Calculated properties

Crystal	Space group	Method	Result
C13H11BrF3NO4	P-1, #2	r2SCAN+rVV10	Br quadrupolar coupling magnitude 583 MHz; frequency of the uppermost Br NQR line 293 MHz
Pa2NHSe2	Ibam, #72	r2SCAN	H quadrupolar coupling magnitude 0.0053 MHz; frequency of the uppermost H NQR line 0.0041 MHz; principal component of the electric field gradient at the selenium site -1.84 ×10²¹ V/m²; EFG asymmetry (Se) 0.46
Ti4GeSi	P4/mcc, #124	r2SCAN	Ge quadrupolar coupling magnitude 55.9 MHz; frequency of the uppermost Ge NQR line 9.31 MHz; principal component of the electric field gradient at the silicon site 4.03 ×10²¹ V/m²; EFG asymmetry (Si) 0.00
SrZnBe2F8	C2/m, #12	r2SCAN	Zn quadrupolar coupling magnitude 15.7 MHz; frequency of the uppermost Zn NQR line 4.55 MHz; principal component of the electric field gradient at the beryllium site -0.141 ×10²¹ V/m²; EFG asymmetry (Be) 0.12; Be quadrupolar coupling magnitude 0.181 MHz; frequency of the uppermost Be NQR line 0.091 MHz
RbLiTeO3·2H2O	P1	r2SCAN	Li quadrupolar coupling magnitude 0.085 MHz; frequency of the uppermost Li NQR line 0.044 MHz; principal component of the electric field gradient at the tellurium site -41.2 ×10²¹ V/m²; EFG asymmetry (Te) 0.03
KSrMoCl6	P-31c, #163	r2SCAN+U+rVV10	Sr quadrupolar coupling magnitude 27.0 MHz; frequency of the uppermost Sr NQR line 4.50 MHz; principal component of the electric field gradient at the molybdenum site -0.26 ×10²¹ V/m²; EFG asymmetry (Mo) 0.00; Mo quadrupolar coupling magnitude 0.140 MHz; frequency of the uppermost Mo NQR line 0.042 MHz
rutile hafnium oxide	-	r2SCAN	O quadrupolar coupling magnitude 1.11 MHz; frequency of the uppermost O NQR line 0.327 MHz
LaMgAgSn2	I-4m2	r2SCAN	Mg quadrupolar coupling magnitude 3.22 MHz; frequency of the uppermost Mg NQR line 0.966 MHz; principal component of the electric field gradient at the silver site -2.21 ×10²¹ V/m²; EFG asymmetry (Ag) 0.00; principal component of the electric field gradient at the tin site 14.6 ×10²¹ V/m²; EFG asymmetry (Sn) 0.57